Calculated properties

single S atom on a freestanding h-BN monolayer with one B vacancy | HSE06-D3(BJ) on r²SCAN+rVV10 geometries (remark: r2SCAN+rVV10 missed the one such barrier measured; only between two bound sites, not for getting free; leaving the opening costs more; partly strain, at r2SCAN+rVV10's lattice constant) | activation barrier for migration from the landing site through the 2D layer: 2.65 eV